First-principles data

Q: What does r2SCAN+rVV10 give for Mn4 cluster adsorbed on monolayer WS2 (most stable flat-lying geometry)?
A: The minimum Mn-Mn interatomic distance in the cluster is 2.71 Å, the shortest distance to a surface S atom is 2.42 Å, the total Bader charge of the cluster is 1.66 e, the cluster net spin magnetic moment from Hirshfeld analysis is 8.3 Bohr magnetons and the adhesion energy relative to the free cluster frozen in its supported geometry (positive = bound) is 2.61 eV.

Task: estimate the r2SCAN+rVV10 result for a 5-atom Mn cluster on graphene (lowest flat-lying form) (remark: the flat form may be barely stable, or a saddle).
Answer: minimum Mn-Mn interatomic distance in the cluster 2.62 Å, shortest distance to a surface C atom 2.38 Å, total Bader charge of the cluster 1.85 e, cluster net spin magnetic moment from Hirshfeld analysis 3.0 Bohr magnetons and adhesion energy relative to the free cluster frozen in its supported geometry (positive = bound) 1.97 eV